Computed values

Sc5Al3N8 in Pmmm
functional: GW (G₀W₀@HSE06)
calculated band gap: 1.68 eV